interstitial hydrogen near the interface between amorphous Y2O3 and the underlying amorphous SiO2 (3.7 Å into the amorphous Y2O3 from interface 1, bonded to 1 O at charge +1, bonded to 3 Y at charge -1) was studied in HSE06 (remark: one site in one model; shallow levels aren't counted; includes a wider rearrangement of the stack; its depth differs with its charge), where its thermodynamically stable charge state with E_F at the valence band maximum of amorphous Y2O3 equals 1 e and its stable charge state at the CBM of amorphous Y2O3 equals -1 e.